r2SCAN+rVV10 gives monoclinic Bi₂SeTeY₄ (No. 10) an unscreened free-carrier plasma energy ħω_p of 3.86 eV, a first (lowest) plasmon energy of 15.50 eV, a fraction of incident sunlight absorbed by an opaque specimen of 60 %, a T_lum (film thickness 10 nm) of 47 %, a width of the photon-energy range with hyperbolic dispersion of 0.00 eV and an average interband ε₂ between 800 and 2500 nm of 5.6.